monoclinic Y8O12F2 in Cm, monoclinic was studied in r²SCAN, where its atomic volume equals 13.2 Å3/atom.
Within r²SCAN, rhombohedral Zr8CuN8S5 in R3m, rhombohedral is found to have a density of 5.47 g/cm³, an energy above the convex hull of competing phases of 35 meV atom⁻¹, an E_coh of 6.45 eV atom⁻¹ and a density of states at the Fermi level of 0.04 per eV per atom.
rhombohedral Sn3Rh2S3 in R-3, rhombohedral was studied in r2SCAN+rVV10, where its density equals 6.62 g/cm³, its energy above the convex hull of competing phases equals -48 meV atom⁻¹ and its E_coh equals 4.56 eV atom⁻¹.
Cs2S3O10 in P-1 was studied in r2SCAN+rVV10, where its B_0 equals 18 GPa.
hexagonal TaAgS2 in P63mc, hexagonal was studied in r2SCAN+rVV10, where its E_f equals -0.87 eV atom⁻¹.
Within r²SCAN, rhombohedral MnNiO2 in R-3m, rhombohedral is found to have a B_0 of 190 GPa.
Within r2SCAN+rVV10, hexagonal Mo2NbCuSe6 in P63/mcm, hexagonal is found to have an area-weighted mean surface energy from the Wulff construction of 0.75 J/m², a percentage of total facet area from the dominant form in the equilibrium morphology of 51 %, a flatness of the crystal's equilibrium form of 2.71, an elongation of the equilibrium crystal shape of 1, a Wadell sphericity of the Wulff polyhedron of 0.80 and a formation energy of a 5 nm nanoparticle of -0.580 eV atom⁻¹.
Within r²SCAN, the (101) surface plane of monoclinic Ga8YLa7O24 in Pm, monoclinic is found to have a surface energy of 1.38 J/m².
trigonal Ba2(SO4)2·H2O in P31, trigonal was studied in r²SCAN, where its atomic volume equals 14.4 Å3/atom.
cubic In3Si23 in Pm-3n, cubic was studied in r²SCAN, where its density equals 3.11 g/cm³, its energy above the convex hull of competing phases equals 126 meV atom⁻¹, its E_coh equals 4.28 eV atom⁻¹ and its density of states at the Fermi level equals 0.21 per eV per atom.
Within r2SCAN+rVV10, the (21-1) surface plane of monoclinic TcHgTl6P8O16F16 in C2/m, monoclinic (remark: perhaps lowered by a distortion) is found to have a surface energy of 0.25 J/m².
Within PBEsol, for its lowest face, tetragonal W9Ta2As in P4/nmm, tetragonal is found to have an E_surf of 0.43 J/m² and a work function of 4.40 eV.